Within r²SCAN+rVV10, tris(acetylacetonato)ruthenium adsorbed on clean (0001) surface of cobalt (cell footprint 1.47 nm²) (remark: crowded by its periodic images; the adsorbed molecule has a nearly broken bond) is found to have a closest Ru···Co contact, Ru of the molecule to Co of the surface of 2.48 Å, a closest C···Co contact, C of the molecule to Co of the surface of 2.03 Å, a closest O···Co contact, O of the molecule to Co of the surface of 1.98 Å, a percentage elongation of the most stretched Ru-O bond of the adsorbate of 74 % and a net Bader charge of the adsorbed molecule of -1.50 e.